Simulation summary

At the hybrid DFT (HSE06) level, a (001) slab of ordered Mg0.5Zn0.5SiAs2 (I-4) (top layer half a plane of As, then MgSi, from the bulk band edges) shows a VBM depth below vacuum of 5.67 eV. According to hybrid DFT (HSE06), the (10-11) surface of K3P (P63/mmc) (ending in K over 2 K, from the bulk band edges) has a VBM depth below vacuum of 2.09 eV. At the DFT (r2SCAN) level, a (001) slab of double perovskite IrLa2LiO6 (top layer La2O2, then 2 O, from the bulk band edges) shows a VBM depth below vacuum of 3.35 eV. According to DFT (r2SCAN), the (111) surface of SrZrF6 (Cmme) (ending in F (out of SrF) over F, F, Sr (out of SrF) and ZrF, from the bulk band edges) has a VBM depth below vacuum of 9.58 eV. According to hybrid DFT (HSE06), the (010) surface of Ni(N2H5)2(SO4)2 (P-1) (ending in H over O, from the bulk band edges) has a VBM depth below vacuum of 7.33 eV. At the hybrid DFT (HSE06) level, a (101) slab of NbP2S8 (P-4n2) (top layer half a plane of S, then S, from the bulk band edges) shows a VBM depth below vacuum of 6.43 eV. At the DFT (r2SCAN) level, the (11-1) surface of Ba3Y2Cu2PtO10 (C2/m) (ending in O over BaCu, from the bulk band edges) shows a VBM depth below vacuum of 4.15 eV. According to hybrid DFT (HSE06), a (010) slab of TaLi3O4 (Pmn2_1) (top layer 2 Li, then 2 O, from the bulk band edges) has a VBM depth below vacuum of 7.55 eV. According to hybrid DFT (HSE06), the (10-12) surface of YScO3 (P63/mmc) (ending in half a plane of O over ScO, from the bulk band edges) has a VBM depth below vacuum of 6.97 eV. At the hybrid DFT (HSE06) level, the (11-2) surface of BaMg2Si2O7 (C2/c) (ending in Ba over BaO and 4 O, from the bulk band edges) shows a VBM depth below vacuum of 7.11 eV. At the hybrid DFT (HSE06) level, the (001) surface of CaP4 (P21/c) (ending in Ca over P, from the bulk band edges) shows a VBM depth below vacuum of 4.16 eV. At the hybrid DFT (HSE06) level, a (010) slab of AlBi3O6 (Cmc2_1) (top layer 2 O, then O, from the bulk band edges) shows a VBM depth below vacuum of 6.77 eV. According to DFT (r2SCAN), a (01-12) slab of huntite-type YSc3B4O12 (top layer half a plane of O, then ScBO (out of YScB2O2), half a plane of O and O, from the bulk band edges) has a VBM depth below vacuum of 6.95 eV. At the r2SCAN+rVV10 level, a (100) slab of C4H14F2N2O10P2U2 (P-1) (top layer O, then half a plane of F and H, from the bulk band edges) shows a VBM depth below vacuum of 7.77 eV. According to DFT (r2SCAN), a (10-10) slab of ordered Cd0.5Zn0.5Se0.5S0.5 (P3m1) (top layer ZnS, then CdSe, from the bulk band edges) has a VBM depth below vacuum of 6.25 eV. At the hybrid DFT (HSE06) level, a (110) slab of FeZnAg2F7 weberite (top layer half a plane of F, then F and F, from the bulk band edges) shows a VBM depth below vacuum of 7.64 eV. According to hybrid DFT (HSE06), a (10-11) slab of hexagonal HoO3H3 (top layer half a plane of H, then O, half a plane of H and O, from the bulk band edges) (remark: 4f levels left out) has a VBM depth below vacuum of 6.04 eV. According to hybrid DFT (HSE06), the (010) surface of C12H8AgN2O4 (P21/c) (ending in H (out of CH) over N, half a plane of C, O (out of CO), H, half a plane of C, C (out of CO), half a plane of C, C, C (out of CH) and H, from the bulk band edges) has a VBM depth below vacuum of 7.60 eV. At the hybrid DFT (HSE06) level, a (100) slab of V4Al2O9 (C2/c) (top layer Al2O3, then O, from the bulk band edges) shows a VBM depth below vacuum of 6.86 eV. According to r2SCAN+U, a (010) slab of V2Sc2O7 (P-1) (top layer O, then O, Sc, V, O and O, from the bulk band edges) has a VBM depth below vacuum of 4.63 eV. At the DFT (r2SCAN) level, a (010) slab of B (Pnnm) (top layer B (out of 3 B), then 2 B (out of 3 B), 2 B, 2 B, 2 B, 2 B, 3 B, 3 B and 2 B, from the bulk band edges) shows a VBM depth below vacuum of 5.99 eV. According to r2SCAN+rVV10, a (100) slab of BiTeO3I (P2_1/c) (top layer I, then Te, from the bulk band edges) has a VBM depth below vacuum of 6.46 eV. At the hybrid DFT (HSE06) level, the (010) surface of RuMo2S4 (P-1) (ending in S over MoS, from the bulk band edges) shows a VBM depth below vacuum of 5.43 eV. At the r2SCAN+rVV10 level, a (101) slab of chalcopyrite AlCuTe2 (top layer Cu, then Te, from the bulk band edges) shows a VBM depth below vacuum of 4.91 eV. At the DFT (r2SCAN) level, a (31-2) slab of graţianite (MnBi2S4) (top layer S, then Bi, S and BiS2, from the bulk band edges) shows a VBM depth below vacuum of 4.77 eV. According to hybrid DFT (HSE06), a (10-2) slab of Na2Si2O5 (P2_1/c) (top layer O, then O and Si, from the bulk band edges) has a VBM depth below vacuum of 8.42 eV. At the DFT (r2SCAN) level, the (10-1) surface of TeOF2 (P21) (ending in F over F, 2 Te and O, from the bulk band edges) shows a VBM depth below vacuum of 8.03 eV. At the r2SCAN+U level, a (10-11) slab of RuCoSrO6 (P312) (top layer 2 O, then Ru, from the bulk band edges) shows a VBM depth below vacuum of 5.88 eV. According to r2SCAN+rVV10, a (100) slab of C4H4BrCsN2O3 (P2_1/c) (top layer H, then H and O, from the bulk band edges) has a VBM depth below vacuum of 5.86 eV. According to hybrid DFT (HSE06), a (011) slab of LiNaCO3 (P1) (top layer Na, then O, from the bulk band edges) has a VBM depth below vacuum of 6.01 eV. According to DFT (r2SCAN), a (031) slab of V2AuS4 (Imm2) (top layer V, then S and Au, from the bulk band edges) has a VBM depth below vacuum of 5.36 eV. At the hybrid DFT (HSE06) level, a (0001) slab of Al3ScC3 (P6_3/mmc) (top layer half a plane of Sc, then C, from the bulk band edges) shows a VBM depth below vacuum of 1.73 eV.